Within r²SCAN, indium arsenide (InAs) in F-43m (pure shear stress on the (111) plane in the [1-10] direction) is found to have a separation of the indium–arsenic neighbours most extended by the load when sheared to 17.5% strain of 2.671 Å, a separation of the indium–arsenic neighbours most extended by the load when sheared to 21% strain of 2.681 Å, a separation of the indium–arsenic neighbours most extended by the load when sheared to 24.5% strain of 2.693 Å, a separation of the indium–arsenic neighbours most extended by the load when sheared to 28% strain of 2.706 Å, a separation of the indium–arsenic neighbours most extended by the load when sheared to 31.5% strain of 2.719 Å and a separation of the indium–arsenic neighbours most extended by the load when sheared to 35% strain of 2.732 Å.